With r²SCAN+rVV10, we obtain for the (211) surface of RaTiO3 in Pm-3m (remark: may be polar) a surface energy σ of 2.12 J/m2.